Simulation summary

## tetragonal Fe3Ni2 (space group P4/mmm, #123)
GGA-PBEsol results
density of states within about 0.2 eV of the Fermi level: 0.696 states/eV per atom
spin polarisation near the Fermi level: -13.68 %
largest spin moment on one atom: 2.478 μB
measured: Fe0.6Ni0.4 (alloy, Fm-3m): ordered moment 2.44 μB (polycrystal, for Fe, 298 K, disordered, neutron scattering)

## trigonal GeBiSb3Te7 (space group P3m1, #156)
rVV10 results
volume: 33.5 Å³ per atom

## trigonal MoSiC2 (space group P3m1, #156), +1% biaxial strain in the (10-10) plane
GGA-PBEsol results
mean Fermi velocity: 3.633 10⁵ m/s
energy relative to the unstrained cell: 3.143 meV/atom
mean in-plane stress, positive in tension: 4.327 GPa

## tetragonal LaBi2Pb (space group P4/mmm, #123)
PET-OMat-S (machine-learned potential) results
shear modulus (Hill average): 16.55 GPa
Young's modulus (Hill average): 44.67 GPa
elastic constant C11: 58.97 GPa
elastic constant C12: 44.22 GPa
elastic constant C13: 42.72 GPa
elastic constant C33: 70.81 GPa

## Ag3Bi2ScSe6 (space group P-3m1)
r²SCAN results
formation energy: -0.62 eV per atom

## t-zirconium(IV) oxide, +1.5% uniaxial strain along [001]
HSE06@PBE results
computed smallest direct gap: 6.221 eV
measured: ZrO2 (tetragonal, P42/nmc): smallest direct gap 5.87 eV (film, nanostructure, 5 nm layers in Al2O3 nanolaminate, Al2O3 absorption subtracted, optical transmission and reflection)

## zirconium nitride bromide, two-dimensional (2D) nanosheet
HSE06@PBE results
electron affinity: 4.01 eV

## Zn3InAlO6 (space group R3m), -2% biaxial strain in the (0001) plane
GGA-PBEsol results
volume: 11.2 Å³ per atom

## β-silver mercuric iodide, +1.2% biaxial strain in the (001) plane
GGA-PBEsol results
lowest optical phonon at the zone centre (negative if imaginary): 27.97 cm⁻¹

## tetragonal NaLaSn2O6 (space group P4/mmm, #123)
LAK results
remark: doubtful
hole mass (harmonic mean over directions): 2.116 m_e

## hexagonal NaGaSeTe (space group P-6m2, #187)
PBE+D3(BJ) results
lowest optical phonon at the zone centre (negative if imaginary): -33.74 cm⁻¹

## InGa2Sb3 (space group Cm), Cm order with 50% unlike pairs
SevenNet-0 (machine-learned potential) results
volume: 32.2 Å³ per atom